## LuTaO4 (No. 115), under 3 GPa pressure
HSE06@PBE results
theoretical band gap: 4.51 eV

## AlB2P3 (No. 156)
GLLB-SC results
hole mass (harmonic mean over directions): 0.380 m_e

## IrNi2Cu (Pmmm)
PBE results
volume: 12.2 Å³ per atom

## ScN (No. 194), relaxed from the NiAs structure type
PBEsol results
energy relative to the rocksalt structure: 351.7 meV/atom